Calculated properties

r2SCAN meta-GGA run on Hf3TiRh4 [P4/mmm, No. 123] finished: Hf 5d partial density of states at the Fermi level per eV per Hf atom = 0.79, Ti 3d partial density of states at the Fermi level per eV per Ti atom = 1.24, Rh 4d partial density of states at the Fermi level per eV per Rh atom = 0.68
r2SCAN meta-GGA run on YRuPtGe2 [I-4m2, No. 119] finished: ħω_p (intraband, unscreened) = 4.15 eV, lowest unscreened intraband plasma energy over electric-field directions = 3.49 eV, lowest bulk plasmon energy = 15.34 eV, plasmonic quality factor −ε_1/ε_2 at 633 nm = 0.03, solar-weighted absorptance of an optically thick sample = 47 %, T_lum (film thickness 10 nm) = 32 %
r2SCAN+U run on KNi(SO4)2 [P-3] finished: volume per atom = 13.0 Å^3/atom
r2SCAN+rVV10 run on CsTlBr4 [P212121, No. 19] finished: EFG V_zz (Cs) = 1.69 ×10²¹ V/m², quadrupole asymmetry parameter for cesium = 0.79, magnitude of the Cs quadrupole coupling constant = 0.140 MHz, highest-frequency Cs NQR line = 0.028 MHz, EFG V_zz (Tl) = -7.72 ×10²¹ V/m², quadrupole asymmetry parameter for thallium = 0.13